Calculated properties

Task: estimate the HSE06 ΔSCF on r2SCAN geometries result for a nearest-neighbor Si_In–O_P pair in zinc-blende InP (charge 0, atom: P with 1 Si at 2.28 Å and 3 In at 2.58 to 2.62 Å, 2.3 Å from the defect) (remark: such values missed their lab check, which had only other elements; one k-point can split like atoms by about 0.3 eV).
Answer: change in phosphorus 2p binding energy from its perfect-crystal value 0.32 eV

Q: What does r2SCAN ΔSCF give for P on Si's site next to Ti on Si's site in 4H-SiC [P63mc] (4H polytype, charge +1, on the Si site with 4 C at 1.88 to 1.89 Å, atom: P with 4 C at 1.78 to 1.83 Å, part of the defect) (remark: such values missed their lab check, which had only other elements)?
A: The P 2p binding energy minus that of phosphorus substituting for silicon in charge state +1 is -0.07 eV, the initial-state contribution to the P 2p core-level shift relative to substitutional P on the Si site in charge state +1 is -0.07 eV and the final-state contribution to the P 2p core-level shift relative to P on the Si site in charge state +1 is 0.00 eV.